When monoclinic Mn3NiAs2O9 (C2) is calculated with PBE+U, the net magnetization is 0.00 μ_B/atom.
When trigonal ZrSe2 (P-3m1) is calculated with DFT-LDA (remark: without LO-TO splitting), the highest-frequency Γ mode without LO–TO splitting is 250 1/cm.
When cubic CdZnGa4O8 (F-43m) is calculated with DFT (PBE) (remark: doubtful: it includes the strain energy of another functional's geometry), the ΔHf is -1.68 eV per atom.
We ran DFT (PBEsol) on tetragonal GaAlP2 (P-4m2) and found that its calculated density is 3.246 g cm⁻³, its mean nearest-neighbour (NN) spacing is 2.361 Å, its cell length a is 3.859 Å, its c is 5.450 Å and its average distance from the P site to its 4 nearest neighbors is 2.362 Å.
We ran DFT (PBEsol) on GeSi5N8 (R-3m) (-1.5% biaxial strain in the (0001) plane) and found that its volume per atom is 8.4 A^3/atom.
When cubic CoTi2 (Fm-3m) is calculated with DFT-LDA, the ΔHf is -0.04 eV per atom.
We ran DFT (PBEsol) on rhombohedral Sr2CaGa3Ge3H3 (R3) and found that its lowest Γ-point phonon frequency excluding acoustic modes (imaginary reported as negative) is 89.21 1/cm.
We ran WC on trigonal PtCuSn2 (P-3m1) and found that its elastic stiffness coefficient c13 is 85.50 GPa, its elastic stiffness coefficient c33 is 185.9 GPa, its elastic stiffness coefficient c44 is 60.91 GPa, its VRH Poisson's ratio is 0.358, its longitudinal sound speed in the polycrystalline material is 3.883 km s⁻¹ and its transverse wave speed cT in a polycrystalline solid is 1.826 km s⁻¹.
When orthorhombic Zr3TiO8 (Pmm2) is calculated with DFT (PBEsol), the volume per atom is 10.8 A^3/atom.
When monoclinic KCuVO3 (C2/c) is calculated with r2SCAN meta-GGA, the largest atomic spin magnetic moment is 1.030 μB.
When cubic Ta6AuAg (Pm-3) is calculated with SevenNet-l3i5 (machine-learned potential), the Voigt–Reuss–Hill shear modulus is 36.04 GPa, the VRH-averaged elastic modulus E is 101.7 GPa, the elastic stiffness coefficient c11 is 295.3 GPa, the elastic stiffness coefficient c12 is 139.4 GPa and the elastic stiffness coefficient c44 is 20.24 GPa.
When cubic Gd6Ir7Al16 (Fm-3m) is calculated with PBE+U, the largest atomic spin magnetic moment is 6.950 μB.
We ran DFT (PBE) on a sheet of GaSbSe3 (+2% biaxial strain in its plane) and found that its mean nearest-neighbour (NN) spacing is 2.718 Å, its geometric thickness (center to center of the outermost atoms) is 8.133 Å, its shortest Se–neighbor distance in the first coordination shell is 2.648 Å and its first-shell Se bond distance (max.) is 2.942 Å.
We ran DFT (PBE) on rhombohedral Li2TaNbO6 (R3) (+3% (0001) biaxial strain) and found that its volume per atom is 12.1 A^3/atom.
We ran HSEsol on a sheet of CuAlTe2 (+3% uniaxial strain in its plane, at right angles to a shortest lattice vector) and found that its conduction band minimum below the vacuum level is 3.44 eV.
We ran DFT (PBE) on Ba3Ti2SnO9 (Cmmm) (at 10 GPa) (remark: doubtful) and found that its directionally averaged hole effective mass (harmonic mean) is 1.182 m0.
When Ga-II (I-43d) (-1% (111) biaxial strain) is calculated with r2SCAN meta-GGA (remark: doubtful), the first-shell Ga bond distance (max.) is 2.800 Å.
When trigonal In3Ga5N8 (P3m1) is calculated with PET-OMAD-S+D3(BJ) (machine-learned potential), the Voigt–Reuss–Hill shear modulus is 71.96 GPa, the VRH-averaged elastic modulus E is 188.1 GPa, the elastic stiffness coefficient c11 is 261.6 GPa, the elastic stiffness coefficient c12 is 114.4 GPa, the elastic stiffness coefficient c13 is 95.91 GPa and the elastic stiffness coefficient c33 is 329.1 GPa.
We ran PET-MAD-S 1.6 (machine-learned potential) on TaVS5 (C2/m) and found that its lowest Γ-point phonon frequency excluding acoustic modes (imaginary reported as negative) is -54.98 1/cm.
When hexagonal TaP (P63/mmc) (under an applied pressure of 5 GPa) is calculated with DFT (PBE), the volume per atom is 15.5 A^3/atom.
When NaLaZr2O6 (Fm-3m) is calculated with DFT (PBEsol), the volume per atom is 13.8 A^3/atom.
We ran DFT (PBEsol) on SiGe (P-6m2) and found that its Debye temperature from elastic wave velocities is 449.5 K.
When orthorhombic BaCa2Ti3O9 (Cmmm) (+1.5% (100) biaxial strain) is calculated with PET-OMat-S (machine-learned potential), the volume per atom is 12.5 A^3/atom.
When PbHg6S7 (R3m) is calculated with DFT-LDA (remark: doubtful: so small a gap may close between the k-points), the calculated band gap is 0.04 eV.
We ran DFT (PBE) on tetragonal BaSrTi2O6 (I4mm) ([100] axis strained uniaxially by -2%) and found that its effective mass of electrons is 0.58 m0.
We ran GFN1-xTB (tight binding) on orthorhombic NiSi (Pnma) ([001] axis strained uniaxially by +2.4%) (remark: doubtful: it relaxed to a cell whose proportions differ from the given one's by over 8%) and found that its lowest Γ-point phonon frequency excluding acoustic modes (imaginary reported as negative) is 71.14 1/cm.
We ran r2SCAN meta-GGA on KCl (under an applied pressure of 2 GPa) and found that its melting temperature is 1258 K. Measurements on KCl (rock-salt, Fm-3m) at ambient pressure find a melting point of 770 °C.
We ran MEAM (force field) on rhombohedral Fe2CoNi (R-3m) and found that its Voigt–Reuss–Hill shear modulus is 70.18 GPa, its VRH-averaged elastic modulus E is 187.8 GPa, its elastic stiffness coefficient c11 is 300.0 GPa, its elastic stiffness coefficient c12 is 143.0 GPa, its elastic stiffness coefficient c13 is 129.3 GPa and its elastic stiffness coefficient c33 is 338.4 GPa.
When rhombohedral Ge5HfN8 (R-3m) is calculated with DFT (PBE), the directionally averaged hole effective mass (harmonic mean) is 0.394 m0.
When tetragonal SrCaZrTiO6 (P4/n) (+2.4% [110] uniaxial strain, lateral dimensions fixed) is calculated with DFT (PBE), the calculated minimum direct energy gap is 2.671 eV.
We ran PET-OMat-S (machine-learned potential) on orthorhombic Ti2CN (Pmmn) and found that its volume per atom is 9.9 A^3/atom.
We ran r2SCAN meta-GGA on monoclinic MoCrC2S2 (P2/m) and found that its DOS near EF (about ±0.2 eV) is 0.447 states/eV per atom.